Computed values

At the HSE06 hybrid DFT level, Ba2CdCl6 (space group P21/c) shows a computed smallest valence-to-conduction band separation at the same k-point of 5.68 eV and a computed band gap including spin-orbit coupling of 5.67 eV.
At the HSE06 hybrid DFT level, Cs3LaSb2O6 (space group P-3m1) shows a computed smallest valence-to-conduction band separation at the same k-point of 4.07 eV, a computed band gap including spin-orbit coupling of 4.02 eV and a computed smallest same-k valence-to-conduction gap with SOC of 4.02 eV.
According to HSE06 hybrid DFT, AgVTeO5 (space group P21/c) has a computed smallest valence-to-conduction band separation at the same k-point of 3.95 eV, a computed band gap including spin-orbit coupling of 3.80 eV and a computed smallest same-k valence-to-conduction gap with SOC of 3.89 eV.
According to HSE06 hybrid DFT, C12H18N6O (space group C2/c) has a computed smallest valence-to-conduction band separation at the same k-point of 4.00 eV and a computed band gap including spin-orbit coupling of 3.94 eV.
At the HSE06 hybrid DFT level, Ag3Bi3SnS8 (space group R-3m) shows a computed smallest valence-to-conduction band separation at the same k-point of 1.70 eV, a computed band gap including spin-orbit coupling of 0.80 eV and a computed smallest same-k valence-to-conduction gap with SOC of 1.45 eV.
At the HSE06 hybrid DFT level, Ag5OF5 (space group C2/m) shows a computed smallest valence-to-conduction band separation at the same k-point of 0.99 eV.
According to HSE06 hybrid DFT, double perovskite NaSm2IrO6 (remark: 4f levels left out) has a computed smallest valence-to-conduction band separation at the same k-point of 1.51 eV.
According to HSE06 hybrid DFT, Mg2SnGeP4 (space group I-4) has a computed smallest valence-to-conduction band separation at the same k-point of 2.27 eV, a computed band gap including spin-orbit coupling of 2.26 eV and a computed smallest same-k valence-to-conduction gap with SOC of 2.26 eV.
According to HSE06 hybrid DFT, BiCd2PaO6 (space group R3) has a computed smallest valence-to-conduction band separation at the same k-point of 3.98 eV, a computed band gap including spin-orbit coupling of 3.41 eV and a computed smallest same-k valence-to-conduction gap with SOC of 3.72 eV.
According to HSE06 hybrid DFT, C30H40FeN2S6 (space group P-1) has a computed smallest valence-to-conduction band separation at the same k-point of 1.67 eV.
At the HSE06 hybrid DFT level, K4GeBr6 (space group P4/mnc) shows a computed smallest valence-to-conduction band separation at the same k-point of 4.07 eV and a computed band gap including spin-orbit coupling of 3.90 eV.
According to HSE06 hybrid DFT, C22H42Cl4N4Pd (space group C2/m) has a computed smallest valence-to-conduction band separation at the same k-point of 3.60 eV and a computed band gap including spin-orbit coupling of 3.52 eV.
According to HSE06 hybrid DFT, KSrBiHfO6 (space group F-43m) has a computed smallest valence-to-conduction band separation at the same k-point of 3.28 eV, a computed band gap including spin-orbit coupling of 3.28 eV and a computed smallest same-k valence-to-conduction gap with SOC of 3.33 eV.
According to HSE06 hybrid DFT, BaCaSi (space group Pnma) has a computed smallest valence-to-conduction band separation at the same k-point of 0.66 eV and a computed band gap including spin-orbit coupling of 0.66 eV.
According to HSE06 hybrid DFT, RaGaAtO6 (space group P312) has a computed smallest valence-to-conduction band separation at the same k-point of 2.69 eV, a computed band gap including spin-orbit coupling of 2.54 eV and a computed smallest same-k valence-to-conduction gap with SOC of 2.66 eV.
According to r²SCAN+rVV10, C10H8N2S (space group P-1) has a computed smallest valence-to-conduction band separation at the same k-point of 3.38 eV.
At the HSE06 hybrid DFT level, MnScN2 (space group C2/m) shows a computed smallest valence-to-conduction band separation at the same k-point of 1.82 eV.
According to HSE06 hybrid DFT, KNa3Al4Se6 (space group C2/m) has a computed smallest valence-to-conduction band separation at the same k-point of 2.81 eV and a computed band gap including spin-orbit coupling of 2.64 eV.
At the HSE06 hybrid DFT level, C14H8N6Ni2 (space group C2/c) shows a computed smallest valence-to-conduction band separation at the same k-point of 3.90 eV.
According to HSE06 hybrid DFT, CsTlSbF5 (space group Cmcm) has a computed smallest valence-to-conduction band separation at the same k-point of 5.36 eV, a computed band gap including spin-orbit coupling of 5.18 eV and a computed smallest same-k valence-to-conduction gap with SOC of 5.18 eV.
At the HSE06 hybrid DFT level, AgCu2PS4 (space group I-42m) shows a computed smallest valence-to-conduction band separation at the same k-point of 2.54 eV and a computed band gap including spin-orbit coupling of 2.53 eV.
According to HSE06 hybrid DFT, Fr2H2Po (space group C2/c) has a computed smallest valence-to-conduction band separation at the same k-point of 2.91 eV, a computed band gap including spin-orbit coupling of 2.19 eV and a computed smallest same-k valence-to-conduction gap with SOC of 2.25 eV.
At the HSE06 hybrid DFT level, RbTl2F3 (space group Pmc21) shows a computed smallest valence-to-conduction band separation at the same k-point of 3.42 eV, a computed band gap including spin-orbit coupling of 3.08 eV and a computed smallest same-k valence-to-conduction gap with SOC of 3.32 eV.
According to r2SCAN meta-GGA, AmCmV2O8 (space group I-4m2) has a computed smallest valence-to-conduction band separation at the same k-point of 0.70 eV.
At the HSE06 hybrid DFT level, C24H32CuN8O4S2 (space group P-1) shows a computed smallest valence-to-conduction band separation at the same k-point of 3.70 eV.
At the HSE06 hybrid DFT level, Fr2TlCoF6 (space group Immm) shows a computed smallest valence-to-conduction band separation at the same k-point of 2.84 eV and a computed band gap including spin-orbit coupling of 2.81 eV.
According to HSE06 hybrid DFT, Ra2Rh3O8 (space group P-1) has a computed smallest valence-to-conduction band separation at the same k-point of 1.62 eV.
At the HSE06 hybrid DFT level, CrAlP (space group I4mm) shows a computed smallest valence-to-conduction band separation at the same k-point of 0.99 eV and a computed band gap including spin-orbit coupling of 0.57 eV.
According to HSE06 hybrid DFT, Dy2Cu(SO4)2(TeO3)2 (space group P-1) (remark: 4f levels left out) has a computed smallest valence-to-conduction band separation at the same k-point of 4.36 eV and a computed band gap including spin-orbit coupling of 4.33 eV.
At the HSE06 hybrid DFT level, POF (space group P21) shows a computed smallest valence-to-conduction band separation at the same k-point of 5.22 eV and a computed band gap including spin-orbit coupling of 5.19 eV.
At the HSE06 hybrid DFT level, Cs2PdCrS4 (space group Fddd) shows a computed smallest valence-to-conduction band separation at the same k-point of 1.16 eV and a computed band gap including spin-orbit coupling of 1.09 eV.
At the HSE06 hybrid DFT level, Ba2AlGeP (space group P21/m) shows a computed smallest valence-to-conduction band separation at the same k-point of 0.85 eV and a computed band gap including spin-orbit coupling of 0.59 eV.